DFT results

Zr6Si2O15F [P1], intermediate pair
functional: r2SCAN
d_min(F–F): 3.573 angstrom